crystal & system & functional & remark & result \\
\hline
the reaction Ir(Me-amd)(CO)2* → Ir(CO)2* + Me-amd* on Ir(111) precovered with 23.0 B per nm² & 1.61 nm² cell, Me-amd: N,N'-dimethylacetamidinate & RPBE//rev-vdW-DF2 & the layer has a lower arrangement that the search missed; the barrier may be far too high, as the path may not begin at the reactant's lowest pose; the search may have missed a lower arrangement of the layer; DFT didn't follow the whole path & activation barrier from the adsorbed reactant 1.27 eV; energy of the transition state relative to the gas-phase reactant -0.05 eV \\
bond scission in Ta(CH₃)(NH)Cl* to give Ta(CH₃)Cl* and NH* on the N-terminated ε-TaN(101̄1) slab & - & RPBE//rev-vdW-DF2 & the saddle has no imaginary mode on a rigid slab & activation barrier from the adsorbed reactant 0.98 eV \\
the reaction TiCpCl3* → Ti(cyclo[CCHCHCHCH])Cl3* + H* on Si-terminated C54-TiSi2(111) precovered with 3.7 N(CH3)2 per nm² & 1.36 nm² cell & r²SCAN+rVV10//rev-vdW-DF2 & the same calculation in rev-vdW-DF2 missed its lab check on clean surfaces' barriers; the layer rearranges into a higher form than its reference, and a lower one may exist & activation barrier from the adsorbed reactant 2.17 eV; energy of the transition state relative to the gas-phase reactant 1.46 eV; energy of the transition state less that on the clean surface, both relative to the gas 1.04 eV \\
reaction Hf(N(CH3)2)* → Hf(CH3NCH2)* + H* on Si-terminated HfSi(210) (axes b < c < a) & - & r²SCAN+rVV10//rev-vdW-DF2 & the same calculation in rev-vdW-DF2 missed its lab check; the barrier may be too low, as DFT didn't follow the whole path & activation barrier from the adsorbed reactant 0.90 eV \\
the reaction CH3CH2I* → C2H5* + I* on Ru(0001) precovered with 9.8 CO per nm² & 1.02 nm² cell & r²SCAN+rVV10//rev-vdW-DF2 & the same calculation in rev-vdW-DF2 missed its lab check on clean surfaces' barriers & activation barrier from the adsorbed reactant 0.61 eV; reverse activation barrier from the separately adsorbed products 1.51 eV; energy of the transition state less that on the clean surface, both relative to the gas 0.52 eV \\
Mo(acac)3(ads) → Mo(acac)2(ads) + acac(ads) on CH₃-precovered Mo(110) (4.6 CH₃/nm²) & 1.75 nm² cell, acac: acetylacetonate & optB88-vdW//rev-vdW-DF2 & the same calculation in rev-vdW-DF2 missed its lab check on clean surfaces' barriers & activation barrier from the adsorbed reactant 1.44 eV \\
the reaction Rh(acac)(cod)* → Rh(cyclo[CCH2CH2CHCHCH2CH2CH])(acac)* + H* on Rh(100) & acac: acetylacetonate, cod: 1,5-cyclooctadiene & optB88-vdW//rev-vdW-DF2 & the same calculation in rev-vdW-DF2 missed its lab check & activation barrier from the adsorbed reactant 0.17 eV; energy of the transition state relative to the gas-phase reactant -3.07 eV \\
the reaction Ti(CH3)Cl3* → Ti(CH3)Cl2* + Cl* on Al-terminated Al3Ti(110) precovered with 3.6 CH3CH(CH2)CH3 per nm² & 1.4 nm² cell & RPBE//rev-vdW-DF2 & the barrier may be too high, as the path starts above the reactants' lowest state; DFT didn't follow the whole path; the reactant is unbound in this method, so this means little & activation barrier from the adsorbed reactant 2.22 eV \\
CH₂C(O)CHCO* → CH₂C(CH)O* + CO* on Pt(111) & - & rev-vdW-DF2 & this method missed its lab check & activation barrier from the adsorbed reactant 0.91 eV \\
reaction Ru(C6H6)(chd)* → Ru(chd)* + C6H6* on Al-terminated RuAl(100) precovered with 14.9 Al per nm² & 1.61 nm² cell, chd: 1,3-cyclohexadiene & r²SCAN+rVV10//rev-vdW-DF2 & the same calculation in rev-vdW-DF2 missed its lab check on clean surfaces' barriers; the barrier may be too high, as the path starts above the reactants' lowest state; the layer is metastable; DFT didn't follow the whole path & activation barrier from the adsorbed reactant 1.64 eV; energy of the transition state relative to the gas-phase reactant 0.82 eV \\
reaction Hf(MeCp)2(NH3)* → Hf(MeCp)2(NH2)* + H* on Hf/N-terminated HfN(100) & - & optB88-vdW//rev-vdW-DF2 & the same calculation in rev-vdW-DF2 missed its lab check & activation barrier from the adsorbed reactant 0.46 eV \\
reaction CH₃CH* → CH₂CH* + H* on Al-terminated D023-ZrAl₃(110) & - & optB88-vdW//rev-vdW-DF2 & the same calculation in rev-vdW-DF2 missed its lab check & activation barrier from the adsorbed reactant 1.30 eV \\
formation of Al* and H* from AlH* on a NiAl(100) slab with Al termination & - & RPBE//rev-vdW-DF2 & - & activation barrier from the adsorbed reactant 0.58 eV \\
splitting of surface-bound SiCl₄ into adsorbed SiCl₃ and one chlorine adatom on the silicon-terminated (112) face of tetragonal MoSi₂ precovered with 14.5 fluorine atoms per square nanometer & cell cross-section 1.24 nm^2 & r²SCAN+rVV10//rev-vdW-DF2 & the same calculation in rev-vdW-DF2 missed its lab check on clean surfaces' barriers; the surface itself rearranges; the layer has a lower arrangement that the search missed; the saddle has no imaginary mode on a rigid slab; may include a further rebuilding of the surface; the saddle is mainly another motion than the bond's breaking & activation barrier from the adsorbed reactant 3.41 eV \\
*MoOBr₂ → *MoOBr + *Br on Mo₅Si₃(110) (Si-terminated) & - & r²SCAN+rVV10//rev-vdW-DF2 & the same calculation in rev-vdW-DF2 missed its lab check & activation barrier from the adsorbed reactant 1.11 eV \\
SiHCl₃(ad) → SiHCl₂(ad) + Cl(ad) on Ni/Si-terminated NiSi(111) precovered with PF₃ at 2.6 × 10¹⁴ cm⁻² & cell cross-section 1.16 nm^2 & optB88-vdW//rev-vdW-DF2 & the same calculation in rev-vdW-DF2 missed its lab check on clean surfaces' barriers; the layer rearranges into a higher form than its reference, and a lower one may exist; the saddle is mainly another motion than the bond's breaking & activation barrier from the adsorbed reactant 0.74 eV; reverse activation barrier from the separately adsorbed products 2.10 eV; energy of the transition state relative to the gas-phase reactant 0.23 eV \\
reaction TiBr4* → TiBr3* + Br* on Al-terminated γ-TiAl(110) precovered with 8.8 CH3 per nm² & cell cross-section 1.37 nm^2 & rev-vdW-DF2 & this method missed its lab check on clean surfaces' barriers; the surface itself rearranges; the layer rearranges into a lower form than its reference; counts from the reactant's rearranged layer; the top may be too high, as its layer is in a higher form than the reactant's; the search may have missed a lower arrangement of the layer; may include a further rebuilding of the surface; the layer is metastable; only an estimate, as no saddle converged & activation barrier from the adsorbed reactant 0.98 eV \\
*CH₃C(CH₂)CH₃ → *CH₃C(CH₂)CH₂ + *H on Ni₂Al₃(101̄1) (Al-terminated) & - & RPBE//rev-vdW-DF2 & - & activation barrier from the adsorbed reactant 1.24 eV; energy of the transition state relative to the gas-phase reactant 0.60 eV \\
Ti(CH₂)Cl₃* → TiCl₃* + CH₂* on Si/Ti-terminated Ti₅Si₃(0001) & - & optB88-vdW//rev-vdW-DF2 & the same calculation in rev-vdW-DF2 missed its lab check; the program warned about an electronic state & activation barrier from the adsorbed reactant 0.11 eV \\
surface step Al(CH₃)₂Cl(ads) → Al(CH₃)Cl(ads) + CH₃(ads) on Al/Co-terminated CoAl(110) with a preadsorbed PF₃ coverage of 3.3 nm⁻² & cell cross-section 0.91 nm^2 & optB88-vdW//rev-vdW-DF2 & the same calculation in rev-vdW-DF2 missed its lab check on clean surfaces' barriers; an adsorbate has partly split & activation barrier from the adsorbed reactant 0.17 eV \\
reaction SiHCl₃* → SiHCl₂* + Cl* on Si-terminated PtSi(011) (axes b < a < c) precovered with 15.8 Si per nm² & cell cross-section 1.58 nm^2 & optB88-vdW//rev-vdW-DF2 & the same calculation in rev-vdW-DF2 missed its lab check on clean surfaces' barriers; the search may have missed a lower arrangement of the layer; the saddle is mainly another motion than the bond's breaking & activation barrier from the adsorbed reactant 0.48 eV; energy of the transition state relative to the gas-phase reactant -0.05 eV \\
CH₃CH₂CH₂C* → CH₃CH₂CHC* + H* step on the (001) face of Al/Cu-terminated η2-CuAl, indexed with b < c < a & - & r²SCAN+rVV10//rev-vdW-DF2 & the same calculation in rev-vdW-DF2 missed its lab check & activation barrier from the adsorbed reactant 1.14 eV \\